Computed values

We ran HSE06 on r²SCAN geometries on an O atom (bonded to 3 In and 1 Ga; 2.39 Å from the defect) at an O vacancy (charge +2; the missing O was bonded to 1 In and 2 Ga; nearest metals Ga at 2.1 Å, In at 2.2 Å, Ga at 2.4 Å, Zn at 3.0 Å and Ga at 3.0 Å) in InGaZnO₄ quenched into the amorphous state at 270 K ps⁻¹ (remark: such values missed their lab check; a learned potential made the glass; includes a lasting rearrangement of the glass) and found that its ¹⁷O quadrupolar coupling constant C_Q is -1.80 MHz.